DFT results

* Mg<sub>5</sub>Sb<sub>2</sub>Br<sub>4</sub> (No. 5): perturbation theory for the dielectric response (r²SCAN) electronic dielectric constant used for the polaron calculation 4.43
* Sr2SnO4 (Cmce): r²SCAN, averaged at 300 K avg. m<sub>h</sub>* 6.16 m_0